compound; symmetry; theory; total magnetic moment per atom [Bohr magnetons per atom]
KLiSO4; P63; r2SCAN; 0.00
HgPd3Te2; P-3m1, #164; r²SCAN+rVV10; 0.00
K3CoO4; I-42m, #121; r²SCAN+U; 0.00
KYTh3As5; R3m; r2SCAN; 0.00
Mg8Os3SiH18; Cmmm, #65; r2SCAN; 0.00
CdI; P-3m1, #164; r²SCAN+rVV10; 0.00
TiNbMoB6; P-6m2, #187; PBEsol; 0.00
BN; P3112, #151; r²SCAN+D4; 0.00
BiTaBr6; P-6m2, #187; optB86b-vdW; 0.00
YCuCl4; I41/a, #88; r2SCAN; 0.00
Na8HgCd3Cl16; Pm, #6; r2SCAN; 0.00
PtSi53; F-43m, #216; r2SCAN; 0.00
CsGaF4; Pmmn; r2SCAN; 0.00
Hg2SeS3O14; Pc, #7; HSE06+D3; 0.00
LuNiBC; P4/nmm, #129; r2SCAN; 0.00
BaAu2O4; Cmmm, #65; r²SCAN+rVV10; 0.00
ThNiSn; F-43m; r²SCAN+rVV10; 0.00
LiAlAs2O7; C2, #5; r2SCAN; 0.00
Cd2ZnTeO6; P21/c, #14; r2SCAN; 0.00
PaAu2Pb; Fm-3m; r2SCAN; 0.00
BiICl2; P21/m, #11; vdW-DF3-opt2; 0.00
Ca4Bi2Te; Pbam, #55; r²SCAN+rVV10; 0.00
ScCo4B4; I41/acd, #142; r2SCAN; 0.31
K2TiCl6; P-31m; r²SCAN+rVV10; 0.00
LiBiS2; I41/amd, #141; r²SCAN+rVV10; 0.00
MnCoAl4; F222; r2SCAN; 0.00
Cu2AlTeI3; Cm, #8; HSE06+D3; 0.00
Ba2Rh3Ir; R-3m; r2SCAN; 0.17
Y2MgGa2; P4/mbm, #127; PBE; 0.00
Th2N2SeBr; Cmce, #64; r2SCAN; 0.00
GdPtP; P-6m2, #187; r2SCAN; 2.41
TlPb2Cl2F5; C2/m, #12; r²SCAN+rVV10; 0.00